| Crystal | Symmetry | System | Functional | Remark | Defect formation energy [eV] |
|---|---|---|---|---|---|
| MgCuAs | P3m1, No. 156 | neutral vacant As site (next to 6 Cu and 1 Mg), relative to the pure elements, supercell of 54 atoms | PBEsol | - | 1.9 |
| TaSn2SSe5 | P3m1 | neutral S-on-Se antisite (site 2 of 5), 36-atom cell, from the pure elements | r2SCAN+rVV10 | - | -0.3 |
| Ba3Mn2CoO9 | R3m, No. 160 | neutral vacant Ba site (site 1 of 3), relative to the pure elements, supercell of 30 atoms | r2SCAN | - | 9.0 |
| Hf5Ru4Zn | P4/mmm | neutral Hf vacancy (site 1 of 3), 40-atom cell, from the pure elements | PET-OMat-S (machine-learned potential) | - | 4.0 |
| ordered W0.75Mo0.25S1.25Te0.75 | P3m1, No. 156 | neutral vacant S site (site 1 of 5), relative to the pure elements, supercell of 36 atoms | LDA | doubtful: it includes the strain energy of another functional's geometry | 4.0 |
| MgPb2S2Se | P3m1, No. 156 | neutral vacant S site (next to 6 Pb), relative to the pure elements, supercell of 24 atoms | MACE-MPA-0 (machine-learned potential) | - | 2.0 |
| ordered Cd0.125Hg0.875S0.375Te0.625 | P1, No. 1 | neutral vacant S site (site 2 of 3), relative to the pure elements, supercell of 32 atoms | PBEsol | - | 1.3 |
| ordered ZrIn0.5Al0.5 | P4/mmm, No. 123 | neutral vacant Al site, relative to the pure elements, supercell of 32 atoms | HSE06 | doubtful: it includes the strain energy of another functional's geometry | 3.2 |
| half-Heusler NiMnSb | F-43m | neutral Ni vacancy, 24-atom cell, from the pure elements | PET-OMat-S (machine-learned potential) | - | 1.2 |
| ordered Ga0.5Al0.5Sb | R3m, No. 160 | neutral Cu interstitial, relative to the pure elements, supercell of 32 atoms | PET-OMat-S (machine-learned potential) | - | 1.1 |
| Sc4SiSe3 | I4/mmm, No. 139 | neutral vacant Si site, relative to the pure elements, supercell of 32 atoms | SevenNet-0 (machine-learned potential) | - | 2.5 |
| Rb2NiBr4Cl2 | I4/mmm | neutral Rb interstitial, 36-atom cell, from the pure elements | r2SCAN | doubtful: a missing or small moment may come from starting with too little spin, or none | -2.1 |